Simulation summary

| Crystal | Case | Method | Remark | Result |
|---|---|---|---|---|
| the reaction Si2Cl6* → 2 SiCl3* on Ni-terminated δ-Ni2Si(100) (axes b < a < c) precovered with 3.8 CO per nm² | 1.05 nm² cell | rev-vdW-DF2 | the layer rearranges into a higher form than its reference, and a lower one may exist; DFT didn't follow the whole path | Si-Si distance in the transition state (breaking bond) 3.50 Å; magnitude of the transition state's imaginary frequency (rigid slab) 86 cm-1; net Bader charge on the adsorbate in the transition state -0.85 e; zero-point correction to the forward barrier -0.06 eV |
| reaction Si2Cl6* → 2 SiCl3* on Ni/Si-terminated NiSi(111) precovered with 1.9 (Cp) per nm² | 1.54 nm² cell | rev-vdW-DF2 | the barrier may be too low, as DFT didn't follow the whole path; DFT didn't follow the whole path | Si-Si distance in the transition state (breaking bond) 3.21 Å; magnitude of the transition state's imaginary frequency (rigid slab) 102 cm-1; net Bader charge on the adsorbate in the transition state -1.00 e |